Simulation summary

With r2SCAN ΔSCF on r2SCAN+rVV10 geometries, we obtain for a C atom (bonded to H, O and 2 C; one of 4 alike) of intact adsorbed Hf(OiPr)4 on hydroxylated m-HfO2(-111) with terminal and bridging OH coverages of 2.3 and 2.3 nm⁻² (areal coverage of 0.57 per square nanometer) (remark: not checked against measurements) a core-level C 1s binding-energy shift (relative to C bonded to H, O and 2 C in gaseous Hf(OiPr)4) of -0.35 eV, an initial-state part of the C 1s shift (relative to C bonded to H, O and 2 C in gaseous Hf(OiPr)4) of 0.46 eV and a final-state (screening) part of the C 1s shift (relative to C bonded to H, O and 2 C in gaseous Hf(OiPr)4) of -0.81 eV.

Calculations on a C atom (in a molecule with no bond to the surface; bonded to H, 2 C and Ru; one of 5 alike) of intact adsorbed RuCpEt(CO)2 on SiO2 (amorphous, 4.1 surface OH per nm²) (areal coverage of 0.69 per square nanometer) with r2SCAN ΔSCF on r2SCAN+rVV10 geometries (remark: not checked against measurements; one small patch, and a learned potential made the glass; the surface is metastable, as it has a lower form) yield a core-level C 1s binding-energy shift (relative to C bonded to H, 2 C and Ru in gaseous RuCpEt(CO)2) of -0.54 eV and an initial-state part of the C 1s shift (relative to C bonded to H, 2 C and Ru in gaseous RuCpEt(CO)2) of 0.11 eV.

With r2SCAN ΔSCF on r2SCAN+rVV10 geometries, we obtain for a C atom (bonded to 2 H, C and S) of intact adsorbed EtSH on hydroxylated α-Al2O3(1-102) substrate with 4.1 × 10¹⁴ terminal and 4.1 × 10¹⁴ bridging OH groups per cm² (areal coverage of 0.82 per square nanometer) (remark: not checked against measurements; at best metastable, as a reacted form is lower) a C 1s binding energy shift referenced to C bonded to 2 H, C and S in gaseous ethanethiol of -1.13 eV, an initial-state part of the C 1s shift (relative to C bonded to 2 H, C and S in gaseous EtSH) of 0.03 eV and a final-state (screening) part of the C 1s shift (relative to C bonded to 2 H, C and S in gaseous EtSH) of -1.16 eV.

Calculations on a C atom (in a molecule with no bond to the surface; bonded to H and 2 C; one of 4 alike) of intact adsorbed benzotriazole on Si(100)-(2×1) with one OH and one H coadsorbed on each dimer in a non-alternating arrangement along the row (areal coverage of 0.85 per square nanometer) with r2SCAN ΔSCF on r2SCAN+rVV10 geometries (remark: not checked against measurements; the surface is metastable, as it has a lower form) yield a core-level C 1s binding-energy shift (relative to C bonded to H and 2 C in gaseous benzotriazole, a mean over 4 such atoms) of -0.62 eV, an initial-state part of the C 1s shift (relative to C bonded to H and 2 C in gaseous benzotriazole, a mean over 4 such atoms) of 0.47 eV and a final-state (screening) part of the C 1s shift (relative to C bonded to H and 2 C in gaseous benzotriazole, a mean over 4 such atoms) of -1.09 eV.